DFT results

## the reaction MoCp(CO)(NO)* → MoCp(CO)* + NO* on Mo(321)
rev-vdW-DF2 results
remark: the barrier may be far too high, as the path may not begin at the reactant's lowest pose
transition-state Mo–N bond length for the bond being broken: 2.71 Å
ν‡ (magnitude of the imaginary frequency, fixed slab): 108 cm⁻¹
q_ads(TS), net Bader charge: -2.07 e
change in forward activation energy on including zero-point energy: -0.02 eV